DFT results

Within r²SCAN+rVV10, a surface Rh atom (bonded to 9 Rh, and to 2 C of the adsorbate; 0.1 Å above the adsorbate-free surface's top heavy atom; one of 2 alike) beside intact adsorbed aniline on bare Rh(111) (coverage 1.01 per nm²) is found to have a length of the shortest rhodium–rhodium bond of 2.67 Å, a maximum Rh–Rh bond length of 2.82 Å, a shortest Rh–C bond length to the adsorbate of 2.13 Å and a longest Rh–C bond length to the adsorbate of 2.19 Å.